Computed values

When the (010) surface plane of Ba2ThAg2Se5 in C2/m (8.7 Å slab) is calculated with HSE06, the valence band maximum below the vacuum level is 5.21 eV.

When Ti3InS6 in R-3 is calculated with PBEsol, the volume per atom is 21.3 Å³/atom.

We ran HSE06 on the (101) surface plane of MgSc5Zn4 in P4/mmm (9.7 Å slab) (remark: doubtful: it includes the strain energy of another functional's geometry) and found that its surface energy is 1.45 J/m².

When the (110) surface plane of YbPb in P4/mmm (12.5 Å slab) is calculated with HISS, the calculated bandgap energy is 0.00 eV.

We ran LDA on ZrCl2Br2 in P2/c (remark: doubtful: it includes the strain energy of another functional's geometry) and found that its E_form is -1.88 eV per atom.

We ran PBEsol on Zn_Ni in Ni4CuIn in F-43m (1/16 substitution) (remark: not the ground state; doubtful) and found that its energy of substitution is -0.18 eV.

We ran LDA on Ni6In2C in Fm-3m (remark: doubtful: it includes the strain energy of another functional's geometry) and found that its E_form is -0.18 eV per atom.

When LaTiAlGe2 in I-4m2 is calculated with PBEsol+DMFT, the largest long-lived d-shell local moment in the paramagnetic state is 0.282 Bohr magnetons, the maximum instantaneous local moment of a d shell is 1.653 Bohr magnetons and the quasiparticle mass enhancement is 1.135.

We ran r2SCAN+D3(BJ) on TaTi2Sn2Se10 in P3m1 and found that its cell length a is 3.654 Å and its lattice parameter c is 30.78 Å.

When SrCaHgP2 in Cmc2_1 is calculated with HSE06, the calculated largest spacing between adjacent energy levels near the Fermi level is 1.172 eV and the calculated E_LUMO − E_HOMO is 1.172 eV.

We ran PBEsol+DMFT on Fe6GaGe in Amm2 and found that its largest long-lived d-shell local moment in the paramagnetic state is 1.459 Bohr magnetons, its maximum instantaneous local moment of a d shell is 2.177 Bohr magnetons and its quasiparticle mass enhancement is 3.719.

When ZrIBr2 in Cmcm is calculated with vdW-DF2 (remark: doubtful: the cell's symmetry or starting geometry may have kept it from a lower structure), the mean density of states in a window of roughly ±0.4 eV centred on EF is 0.842 states/eV per atom.

We ran PBEsol on the (010) surface plane of Rb2PdPtO4 in Amm2 (7.3 Å slab) and found that its mean density of states in a window of roughly ±0.2 eV centred on EF is 0.776 states/eV per atom.

We ran HSE06 on the (11-20) surface plane of CaZrP2 in R3m (9.4 Å slab) and found that its EA is 3.77 eV.

When Hg_Ag (8-fold site) in Ag2ZnAlF7 in Imma (1/8 substitution) is calculated with B3PW91 (remark: doubtful), the calculated largest spacing between adjacent energy levels near the Fermi level is 1.410 eV.

When PdCuSn2 in P-3m1 is calculated with r2SCAN, the mean density of states in a window of roughly ±0.4 eV centred on EF is 0.319 states/eV per atom.

We ran HSE06 on Mn_Ti in TiPdSi in Pnma (with 25% manganese) (remark: doubtful: the moment doesn't fit the electron count, so bands are partly filled on this k-mesh) and found that its calculated E_LUMO − E_HOMO is 0.000 eV, its net spin magnetisation per cell is 3.75 Bohr magnetons and its largest local magnetic moment (spin contribution) is 4.155 Bohr magnetons.

When vanadium replacing magnesium in MgO in Fm-3m (1/27 substitution) is calculated with PBEsol, the net spin magnetisation per cell is 3 Bohr magnetons and the largest local magnetic moment (spin contribution) is 2.281 Bohr magnetons.

When Ir2P3N in P2_1 is calculated with r2SCAN, the me* is 1.43 m0.

When VOF in Pnma is calculated with r2SCAN, the E_form is -2.91 eV per atom.

When a neutral H interstitial in La7Ir3 in P63mc (40-atom cell) is calculated with r2SCAN, the mean density of states in a window of roughly ±0.4 eV centred on EF is 0.973 states/eV per atom.

We ran AM05 on ZnGePAs in I2_12_12_1 (remark: doubtful: it includes the strain energy of another functional's geometry) and found that its E_form is -0.16 eV per atom.

We ran HSE06 on a neutral Bi interstitial in Cs4Ag2PBi in Amm2 (32-atom cell) and found that its calculated largest spacing between adjacent energy levels near the Fermi level is 0.680 eV and its calculated E_LUMO − E_HOMO is 0.000 eV.

When TiAu2Al in P4/mmm is calculated with PBEsol+DMFT, the largest long-lived d-shell local moment in the paramagnetic state is 0.577 Bohr magnetons, the maximum instantaneous local moment of a d shell is 1.726 Bohr magnetons and the quasiparticle mass enhancement is 1.503.